Task: estimate the r2SCAN+rVV10 result for a parallel bilayer of InSe with its upper layer shifted 5/12 of the cell's long diagonal from AbbA AbbA stacking (under a vertical pressure of 1 GPa, sites lettered from the bottom, anions in capitals, AbbA BccB is at 1/3) (remark: not checked against measurements).
Answer: energy (enthalpy) relative to AbbA BccB stacking 16.87 meV per unit cell, vdW gap d_vdW (atomic plane to atomic plane) 3.013 angstrom and potential step ΔV (upper minus lower vacuum) -1.5 mV